LDA (VWN) gives UPdAs2 (P4/nmm) a net moment of 0.00 μB/atom.

r2SCAN gives TaIrCo4 (F-43m) (+0.75% isotropic strain within the (001) plane) (remark: doubtful) a volume of 12.4 Å³/atom.

AM05 gives In2Al3As3Sb2 (Imm2) (+1.5% isotropic strain within the (001) plane) a hole mass (harmonic mean over directions) of 0.116 m_e.

HISS predicts that Hf5Ru3 (P4/mmm) (remark: without LO-TO splitting) has a top optical phonon of 222 cm-1.